Simulation summary

HSE06 hybrid DFT gives the N_O-Cl_O associate in baddeleyite (ZrO2) (charge +1, spin 1/2, on the O site with 3 Zr at a mean 2.09 Å and the O site with 3 Zr at a mean 2.09 Å, about C1 symmetry, nucleus: Cl with 3 Zr at 2.42 to 2.63 Å and 3 O at 2.65 to 2.71 Å, part of the defect, 2.8 Å from the atom with the most spin) (remark: this charge is never the stable one) a quadrupole coupling eQVzz/h of ³⁵Cl of 9.41 MHz, a field-gradient asymmetry η of 0.89, a net spin on the atom (in its Voronoi cell) of 0.001 electrons and a net p spin on the atom (in its PAW sphere) of 0.002 electrons.

PBEsol on HSE06 geometries predicts that the F_i-Cl_C associate in 4H-SiC (4H polytype, charge -1, spin 1/2, on the hexagonal site of C, about C1 symmetry, nucleus: Cl with 3 Si at 2.03 to 2.53 Å and 1 F at 2.20 Å, part of the defect, 2.53 Å from the atom with the most spin) (remark: the sign means little, as η is near 1) has a quadrupole coupling eQVzz/h of ³⁵Cl of 13.6 MHz.